Computed values

With PBEsol, we obtain for In₃Hf₂La [P4/mmm, No. 123] a formation energy of -0.22 eV/atom.
With r²SCAN, we obtain for InCdPSe [R3m, No. 160] a formation energy of -0.54 eV/atom.
Calculations on Al₄Ga₂N₅As [Cm, No. 8] with LAK (remark: doubtful: it includes the strain energy of another functional's geometry) yield a formation energy of -0.93 eV/atom.
Calculations on HgSr₂O₃ [R-3m, No. 166] with LDA (remark: doubtful: it includes the strain energy of another functional's geometry) yield a formation energy of -2.32 eV/atom.
When GeS2 (phase not stated) is measured, the formation enthalpy is -125.4 kJ/mol (298 K). With rev-vdW-DF2, we obtain for germanium disulfide (GeS₂) [P2₁, No. 4] a formation energy of -0.33 eV/atom.
With PBEsol, we obtain for CdGa4As4Te [R3m] a formation energy of -0.27 eV/atom.
With OFR2, we obtain for CuMgSr₂ [P4mm, No. 99] a formation energy of 0.07 eV/atom.
With PBEsol, we obtain for Al₂BaSe₄ [Cccm, No. 66] a formation energy of -1.29 eV/atom.